Cu2O3 [R-3c] by r2SCAN+U -> bulk modulus 204 GPa
Au₂CuTi₃ [#51] by DFT-PBEsol -> bulk modulus 153 GPa